First-principles data

Mo(110), with half a layer of O in threefold hollows (2×1) versus amorphous SiO2 with 4.1 OH per nm², initial uptake of HfCl4 with no inhibitor, precursor at 10 Pa
functional: transition-state theory on r2SCAN+rVV10 (no better than guessing on published processes)
remark: this method missed its lab check on sticking probabilities; first steps on ideal surfaces, not a film's selectivity; one patch of a glass that a learned potential made; the slab has a lower form; this approach missed its lab check on selectivity; uptake on O-covered Mo may be too high
log10 of the uptake rate on O-covered Mo over that on SiO2 (150 °C): 0.0
log10 of the uptake rate on O-covered Mo over that on SiO2 (250 °C): 0.0
log10 of the uptake rate on O-covered Mo over that on SiO2 (350 °C): 0.0